Relaxed structures from a DFT study of the reaction Ni(iPr-amd)2* → Ni(iPr-amd)* + iPr-amd* on Ni/Si-terminated NiSi(111) precovered with 1.3 N(CH3)2 per nm²

They can include metastable forms and reference structures, such as a clean host or a free molecule. Learned potentials proposed many of the starting structures, and made any amorphous part.

A slab (C4H12N2Ni56Si64), relaxed in rev-vdW-DF2 with the first 68 atoms held:
138
Lattice="12.7812 0 0 -2.3901 12.0786 0 0 0 27.5" pbc="T T F"
Si 12.391 1.375 6
Si 5.402 4.395 6
Si 11.195 7.415 6
Si 4.207 10.434 6
Ni 7.761 0.351 6.214
Ni 0.773 3.371 6.214
Ni 6.566 6.391 6.214
Ni -0.422 9.41 6.214
Si 2.795 2.331 6.349
Si 8.588 5.351 6.349
Si 1.6 8.37 6.349
Si 7.393 11.39 6.349
Si 8.068 2.721 6.425
Si 1.08 5.741 6.425
Si 6.873 8.76 6.425
Si -0.115 11.78 6.425
Ni 10.09 1.681 6.56
Ni 3.102 4.701 6.56
Ni 8.895 7.721 6.56
Ni 1.907 10.74 6.56
Si 5.46 0.657 6.774
Si 11.253 3.677 6.774
Si 4.265 6.697 6.774
Si 10.058 9.716 6.774
Ni 4.741 2.824 7.511
Ni 10.534 5.844 7.511
Ni 3.546 8.863 7.511
Ni 9.339 11.883 7.511
Ni 1.213 1.257 7.78
Ni 7.007 4.277 7.78
Ni 0.018 7.296 7.78
Ni 5.811 10.316 7.78
Si 7.483 0.404 8.517
Si 0.494 3.424 8.517
Si 6.288 6.443 8.517
Si -0.701 9.463 8.517
Ni 8.646 2.4 8.731
Ni 1.658 5.42 8.731
Ni 7.451 8.439 8.731
Ni 0.463 11.459 8.731
Si 10.668 1.36 8.866
Si 3.16 1.75 8.942
Si 3.68 4.379 8.866
Si 8.953 4.77 8.942
Si 9.473 7.399 8.866
Si 1.965 7.789 8.942
Si 2.485 10.419 8.866
Si 7.758 10.809 8.942
Ni 5.182 0.71 9.077
Ni 10.975 3.73 9.077
Ni 3.987 6.749 9.077
Ni 9.78 9.769 9.077
Si 6.345 2.706 9.291
Si -0.643 5.725 9.291
Si 5.15 8.745 9.291
Si -1.838 11.765 9.291
Ni -0.167 1.853 10.028
Ni 5.627 4.873 10.028
Ni -1.362 7.892 10.028
Ni 4.432 10.912 10.028
Ni 9.087 0.286 10.296
Ni 2.099 3.305 10.296
Ni 7.892 6.325 10.296
Ni 0.903 9.345 10.296
Si 8.368 2.453 11.033
Si 1.38 5.472 11.033
Si 7.173 8.492 11.033
Si 0.185 11.512 11.033
Ni 9.525 4.447 11.231
Ni 2.538 7.463 11.2
Ni 8.328 10.476 11.208
Ni 3.712 1.447 11.261
Si 5.726 0.364 11.421
Si 11.545 3.382 11.421
Si 4.56 6.418 11.405
Si 10.336 9.416 11.428
Si 11.019 0.763 11.496
Si 4.035 3.807 11.471
Si 9.823 6.821 11.471
Si 2.829 9.839 11.501
Ni -2.146 11.776 11.534
Ni 6.051 2.74 11.574
Ni -0.929 5.762 11.578
Ni 4.859 8.792 11.574
Si 1.421 1.716 11.774
Si 7.233 4.742 11.787
Si 0.251 7.769 11.774
Si 6.043 10.785 11.789
Ni 7.681 0.887 12.535
Ni 6.502 6.936 12.536
Ni 0.692 3.941 12.594
Ni -0.58 9.961 12.698
Ni 2.964 5.375 12.831
Ni 9.93 2.312 12.852
Ni 8.766 8.376 12.874
Ni 1.735 11.413 12.871
Si 9.2 4.357 13.626
Si 2.221 7.412 13.581
Si 8.024 10.437 13.596
Ni 11.535 0.467 13.736
Si 3.37 1.429 13.653
Ni 4.514 3.499 13.694
Ni 10.297 6.467 13.683
Ni 3.336 9.527 13.724
Si -1.571 11.651 13.813
Si 6.425 2.334 13.941
Ni -0.142 7.647 13.945
Si 5.28 8.395 13.949
Ni 1.054 1.776 13.962
Si 11.849 2.875 14.006
Ni 6.851 4.611 13.981
Si -0.546 5.39 13.972
Si 4.925 5.864 13.995
Ni 5.652 10.677 13.974
Si 3.709 11.902 14.016
Si 9.291 0.499 14.246
Si 8.092 6.527 14.214
Si 10.629 8.75 14.212
Si 1.135 9.544 14.223
Si 2.298 3.733 14.334
N 10.363 9.252 15.871
N 2.086 4.087 16.02
H 2.864 6.049 15.965
H 8.37 8.543 15.98
H -0.443 9.915 16.238
H 1.415 2.127 16.435
C 9.059 9.216 16.511
H 8.596 10.224 16.544
C 2.419 5.339 16.675
C -1.444 9.948 16.695
H -1.727 11.009 16.844
C 1.572 3.09 16.948
H 1.516 5.812 17.107
H 0.601 3.405 17.375
H 3.145 5.17 17.493
H 9.161 8.854 17.549
H -1.375 9.47 17.688
H 2.283 2.931 17.78
